When AgBa₃Pd [Cmcm] is calculated with DFT-r2SCAN, the atomic volume is 40.6 Å^3/atom. We ran DFT-r2SCAN on AgGa₃Y₄ [P4/mmm] and found that its atomic volume is 23.1 Å^3/atom. We ran DFT-r2SCAN on Ca₄SbSn [P4/mmm] and found that its atomic volume is 34.6 Å^3/atom. When AgK₄O₁₂Pu₃ [Im3̄m] is calculated with DFT-r2SCAN, the atomic volume is 15.6 Å^3/atom.